With DFT-HSE06, we obtain for a Si dangling bond (backed by three Si, a centre of the Pb family) near the interface of Si(110) with a SiO2 interlayer beneath HfO2 (0.8 Å into the Si from interface 4, the lower (110) face of Si against SiO2, total charge 0, reaction: Si• + H2 → Si-H + H) (remark: one path at one site in one model; the released atom ends up bonded, not free; this method missed its lab check) a ΔE_IS vs. DB⁰ + H2(g) of 0.31 eV, an E_TS relative to neutral DB + H2(g) of 0.93 eV and an energy of the final state with respect to the neutral dangling bond plus free H2 of 0.27 eV.
Calculations on a Ga atom (bonded to 4 O at 1.80 to 1.88 Å) in amorphous In-Ga-Zn oxide (In:Ga:Zn = 1:4:1) (defect-free, quenched sample 3) with DFT-r2SCAN (remark: such values missed their lab check; a learned potential made the glass) yield a ⁷¹Ga quadrupolar coupling constant C_Q of -12.8 MHz and an EFG asymmetry parameter η of 0.72.
With DFT-r2SCAN, we obtain for W_Ti substitutional defect in amorphous TiB2 (averaged over sites) (remark: not checked against measurements; a learned potential made the glass; some hops differ from the host atom's; sites were chosen for an easy hop of the host's atom) an impurity–vacancy binding energy with a neighboring V_Ti (positive values mean attraction) of 0.04 eV and an E_a(vacancy hop) − E_a(Ti self-hop), from barrier difference minus vacancy binding of 0.91 eV.
With r2SCAN molecular dynamics, we obtain for one impact of a neutral 25 eV Xe atom on Si0.5Ge0.5(100)-2×1 passivated with one chlorine atom per dimer atom (normal incidence, b(Cl) = 0.53 Å and b(Ge) = 1.22 Å, with Cl 2.0 Å above the top and Ge at it, T_s = 0 K) (remark: one trajectory, not a mean) a closest-approach distance r_min of the projectile to any chlorine atom of 2.03 Å, a closest-approach distance r_min of the projectile to any germanium atom of 2.80 Å, a closest-approach distance r_min of the projectile to any silicon atom of 2.77 Å, a highest recoil energy among the slab's silicon atoms of 3.76 eV, a highest recoil energy among the slab's germanium atoms of 12.34 eV and a highest recoil energy among the slab's chlorine atoms of 3.97 eV.